Simulation summary

Within transition-state theory on r²SCAN+rVV10, the reaction [C5H7O2]* + Mo(C6H6)2 → [C5H7O2]Mo(C6H6)* + C6H6 at a full inhibitor layer of acetylacetone (enol) (bound by Hacac + OH* → C5H7O2* + H2O; 3.6 per nm²), less one molecule per cell, on amorphous Al2O3 with 7.2×10¹⁴ OH/cm² (1.11 nm² supercell, gas pressure 10 Pa) (remark: not checked against measurements; one patch of a glass that a learned potential made; the slab has a lower form; with estimated vibrations) is found to have an Arrhenius-form activation energy for release of the gaseous product from the surface at 250 °C of 0.35 eV, a log10 of the frequency factor for desorption of the gaseous product in s⁻¹ at 250 °C of 15.4 and a log10[k_des(product) (s⁻¹)] at 250 °C of 12.1. Within r²SCAN ΔSCF, Os_i in Si-I (charge +2, atom: Si with 4 Si at 2.34 to 2.40 Å and 1 Os at 2.44 Å, 2.4 Å from the defect) (remark: such values missed their lab check; one k-point can split like atoms by about 0.3 eV; the frozen core may make Si's shifts 10 to 20% too large; less sure, as charge may have moved towards the hole) is found to have a Si 2p core-level shift relative to the perfect crystal of 0.96 eV and a screening contribution to the Si 2p binding-energy shift with respect to the pristine crystal of -0.28 eV.